Simulation summary

formula; space group; system; method; remark; result
NaGe2N3; Cmc21; -; r2SCAN+rVV10; -; calculated E_P at the smallest direct gap 3.09 eV
IrGeAs3; P21; -; DFT (r2SCAN); -; E_f -0.27 eV per atom
CuBa3Li2As3; P-6m2; -; PBE, averaged at 300 K; -; mean hole effective mass m_h* 0.41 m_e
ZnB28N28; P321; -; r2SCAN+D4; -; net magnetization 0.00 μ_B/atom
RaTeI; P4bm; -; r2SCAN+rVV10; -; net magnetization 0.00 μ_B/atom
TlF-I; -; -; hybrid DFT (HSE06); -; calculated bandgap energy 3.83 eV
SnTlAs; P3m1; -; DFT (r2SCAN); -; volume per atom 28.9 Å^3/atom
GaAsP2O8; C2; -; G0W0 from r2SCAN (with r2SCAN's spin-orbit coupling added); -; "calculated G0W0+SOC direct band gap 6.99 eV; calculated energy of the minimum direct gap above E_g in G₀W₀ with SO coupling 0.07 eV"
NbCsN2; I-42d; -; DFT (r2SCAN); -; E_f -1.01 eV per atom
Yb2Ag7; Cmcm; -; DFT (PBEsol); -; "mean linear thermal expansion coefficient at 300 K (full QHA, PBEsol) 19.4 ppm/°C; fraction of the positive thermal expansion canceled by negative-Grüneisen modes at 300 K (PBEsol) 1 %; 0 K bulk modulus × (average linear CTE at 300 K)² from PBEsol 24.7 J/(m³ K²)"
CuLa2KTeS3; Cmcm; element: Cu; DFT (PBEsol); -; minimum phonon frequency over Γ-point optical modes and cell-doubling zone-boundary modes (PBEsol) 21 cm-1
Sr2Mg2Rh; P21/m; -; DFT (r2SCAN); -; "crystallographic density D_x 3.44 g cm⁻³; ΔE vs. competing phases -2 meV/atom; atomization energy per atom 2.76 eV per atom; Fermi-level density of states 0.50 per eV per atom"
K2LaNb2O7; I4/mmm; -; DFT (r2SCAN); -; "crystallographic density D_x 4.92 g cm⁻³; ΔE vs. competing phases 0 meV/atom; atomization energy per atom 6.13 eV per atom; Fermi-level density of states 0.10 per eV per atom"
Ga3Mg2Li; P63/mmc; -; DFT (r2SCAN); -; net magnetization 0.00 μ_B/atom
AuRbTe; Pmma; -; DFT (r2SCAN); without LO-TO splitting; highest phonon wavenumber at q = 0 (without LO–TO splitting) 192 cm-1
NbNS; Pmmn; -; hybrid DFT (HSE06); -; calculated bandgap energy 1.07 eV
AuCuNa4As2; C2/m; -; r2SCAN+rVV10; -; net magnetization 0.00 μ_B/atom
orthorhombic HfPbO3; Pbam; -; DFT (r2SCAN); -; "m*_DOS,e 0.38 m_e; electron effective mass in the lightest direction 0.25 m_e; largest principal value of the conduction-band effective mass tensor 0.54 m_e; vertical energy gap from the conduction band edge to the next band up 1.16 eV; hole density-of-states effective mass 1.32 m_e; m_h* along the lightest direction 0.64 m_e"
InCu2Y2; P4/mbm; -; DFT (r2SCAN); -; E_f -0.43 eV per atom
AgCuI2; P-4m2; -; r2SCAN+D4; -; "smallest separation ΔE_min to the next band for near-edge hole states 0.00 eV; m_h* along the lightest direction 0.88 m_e; hole effective mass in the heaviest direction 0.97 m_e; energy separation to the next band at the valence band maximum 0.00 eV; maximum electron or hole effective mass over all directions 0.97 m_e; larger of the electron and hole density-of-states effective masses 1.84 m_e"
CsMoO6As; Fddd; -; PBE0; -; "calculated E_g^dir 5.06 eV; crystallographic density D_x 4.37 g cm⁻³"
Li6AuZn; Pm-3; species: O2; DFT (r2SCAN); -; "energy released on O2 uptake 11.89 eV per molecule; relative mass taken up as O2 in the first step 3.3 %"
BeLi4N2; R-3m; -; hybrid DFT (HSE06); -; calculated bandgap energy 3.04 eV
In6CdCa; Fm-3m; wavelength: 532, thickness: 10; DFT (PBEsol); -; "minimum plasma energy over polarizations 7.50 eV; reflectance R at λ = 532 nm 87 %; −ε′/ε″ (532 nm) 2.84; CIELAB lightness 95; a* (+ red, − green) -1; CIELAB b* 4"